TiSe2O5 [C2/c]
functional: r2SCAN+U+rVV10
nearest-neighbour bond length d(Se–O): 1.70 Å
nearest-neighbour bond length d(Ti–O): 1.86 Å

PtGeO4 [C2/m]
functional: r2SCAN+rVV10
nearest-neighbour bond length d(Ge–O): 1.90 Å
nearest-neighbour bond length d(Pt–O): 2.01 Å

Au3Cs2Sb4 [Fmmm]
functional: r2SCAN+rVV10
nearest-neighbour bond length d(Au–Sb): 2.68 Å
first-neighbor distance r(Cs–Cs): 3.71 Å

PtPd4Mn5 [Pmmm]
functional: r²SCAN
nearest-neighbour bond length d(Mn–Pt): 2.70 Å
nearest-neighbour bond length d(Mn–Pd): 2.71 Å

Ni2TmSi2 [I4/mmm]
functional: r²SCAN
nearest-neighbour bond length d(Ni–Si): 2.28 Å
nearest-neighbour bond length d(Tm–Si): 3.01 Å

Pt4B [I41/amd]
functional: r²SCAN
nearest-neighbour bond length d(Pt–B): 2.03 Å

CdBa2 [I4/mmm]
functional: r2SCAN+rVV10
nearest-neighbour bond length d(Ba–Cd): 3.60 Å

BeNaKCl4 [P21/m]
functional: r2SCAN+rVV10
nearest-neighbour bond length d(Be–Cl): 2.01 Å
nearest-neighbour bond length d(Na–Cl): 2.77 Å
nearest-neighbour bond length d(K–Cl): 3.06 Å